Formula & Case & Theory & Remark & Energy of the crystal that it was cut from relative to the bulk monoclinic (P21/c) phase [meV per cation] \\
\hline
freestanding ZrO₂ membrane with (112) faces and 8 cation layers, derived from the tetragonal P42/nmc polymorph & indexed on a 3.6 × 3.6 × 5.2 Å cell, with 3 HF taken up on each face per 37 Å² cell & LDA on r2SCAN+rVV10 geometries & not checked against measurements & 54.7 \\
freestanding HfO₂ membrane with (112) faces and 3 cation layers, derived from the tetragonal P42/nmc polymorph & indexed on a 3.6 × 3.6 × 5.2 Å cell, bare, held to its symmetry & r2SCAN on r2SCAN+rVV10 geometries & not checked against measurements & 147.5 \\
isolated slab with 6 metal-atom layers built from bulk ferroelectric Pca21 Hf₀.₅Zr₀.₅O₂ in the (001) orientation & polar axis c, Hf and Zr in alternate planes, 1×2 cell, with 3 × (OH⁻ added on the positive face and H⁺ added on the negative face) per 53 Å² cell & HSE06 on r2SCAN+rVV10 geometries & not checked against measurements & 67.1 \\